First-principles data

When the complex formed by a Sc substitutional on Al and an Al vacancy in wurtzite AlN (charge -1, spin 1, about Cs symmetry, nucleus: Al with 4 N at 1.87 to 1.89 Å, 1.89 Å from the atom with the most spin, mean of 2 alike) is calculated with hybrid DFT (HSE06) (remark: the isotropic part lacks core polarization), the principal ²⁷Al hyperfine coupling of smallest magnitude is -11.0 MHz, the principal ²⁷Al hyperfine coupling of second-largest magnitude is -12.9 MHz and the largest-magnitude principal value of the ²⁷Al hyperfine tensor is -13.3 MHz.